DFT results

1. Sr₂In₃GaS₈ (P222): DD-r2SCANH computed bandgap energy 4.10 eV
2. Sc₆WSb₂ (P6̄2m): optB86b-vdW computed bandgap energy 0.00 eV